Simulation summary

* Ir4Ni in R-3m, (10-11) surface, 9.3 Å film: vdW-DF near-Fermi-level density of states (DOS, window half-width ≈ 0.2 eV) 1.438 states/eV per atom
* AgCu3 in P4/mmm, (110) surface, 9.5 Å film: DFT (PBEsol) near-Fermi-level density of states (DOS, window half-width ≈ 0.2 eV) 0.262 states/eV per atom
* PtNi₃ intermetallic in I4/mmm, tetragonal, (100) slab, 7.2 Å thick layer: hybrid DFT (HSE06) (remark: doubtful: the cells may be in different spin or electronic states, so their differences needn't come from the stated change) near-Fermi-level density of states (DOS, window half-width ≈ 0.2 eV) 0.271 states/eV per atom, spin polarization around the Fermi energy -28.40 %, maximum atom-resolved spin moment 1.330 Bohr magnetons
* HfPtCuIn intermetallic in F4̄3m, cubic, (110) slab, 4.6 Å thick layer: DFT (PBEsol) near-Fermi-level density of states (DOS, window half-width ≈ 0.2 eV) 0.649 states/eV per atom
* titanium rhodium silicide (Ti₂RhSi₂) in C2/m, monoclinic: hybrid DFT (HSE06) near-Fermi-level density of states (DOS, window half-width ≈ 0.2 eV) 0.434 states/eV per atom
* Hf3Ti2In in Cmmm, (010) surface, 13.2 Å film: DFT (PBEsol) near-Fermi-level density of states (DOS, window half-width ≈ 0.2 eV) 1.571 states/eV per atom
* zirconium ditelluride in P6₃mc, hexagonal, atomically thin sheet, 2-layer stack: SOGGA near-Fermi-level density of states (DOS, window half-width ≈ 0.2 eV) 0.321 states/eV per atom
* Sc3Se2S in Immm: DFT (PBEsol) near-Fermi-level density of states (DOS, window half-width ≈ 0.2 eV) 0.521 states/eV per atom
* Nb₈In intermetallic in I4/mmm, tetragonal, (100) slab, 19.7 Å thick layer: DFT (r2SCAN) near-Fermi-level density of states (DOS, window half-width ≈ 0.2 eV) 1.018 states/eV per atom
* Pd₂Bi intermetallic in P6̄2m, hexagonal: DFT (PBEsol) near-Fermi-level density of states (DOS, window half-width ≈ 0.2 eV) 0.555 states/eV per atom, G_Hill 22.29 GPa, Hill Young's modulus EH 63.19 GPa, c11 176.1 GPa, c12 133.0 GPa, c13 101.5 GPa
* SrIn₂Bi intermetallic, (100)-oriented slab, thickness t ≈ 10 Å (ordered-cell indices), Tl substitution at the outermost In sites: DFT (PBEsol) (remark: doubtful) near-Fermi-level density of states (DOS, window half-width ≈ 0.2 eV) 0.401 states/eV per atom
* Sc5S6 in C2/m, (010) surface, 5.4 Å film: DFT (r2SCAN) near-Fermi-level density of states (DOS, window half-width ≈ 0.2 eV) 0.421 states/eV per atom
* Sc₅Ag₄Zn intermetallic in P4/mmm, tetragonal, (101) slab, 9.9 Å thick layer: r2SCAN+D3(BJ)-ATM near-Fermi-level density of states (DOS, window half-width ≈ 0.2 eV) 0.920 states/eV per atom
* CoCeGeH, (100)-oriented slab, thickness ~10 Å, Y replacing the outermost Ce atoms: DFT (r2SCAN) near-Fermi-level density of states (DOS, window half-width ≈ 0.2 eV) 0.542 states/eV per atom
* Sc₂IrAl intermetallic in P4/mmm, tetragonal, (110) slab, 9.3 Å thick layer: DFT (PBEsol) near-Fermi-level density of states (DOS, window half-width ≈ 0.2 eV) 0.628 states/eV per atom
* 211 MAX phase AlTa₂C, (112̄0) slab, 7.7 Å thick layer: DFT (PBEsol) near-Fermi-level density of states (DOS, window half-width ≈ 0.2 eV) 0.681 states/eV per atom